Simulation summary

RbNa2BO3 [Pmmn, orthorhombic] | r2SCAN | enthalpy of formation -2.06 eV atom⁻¹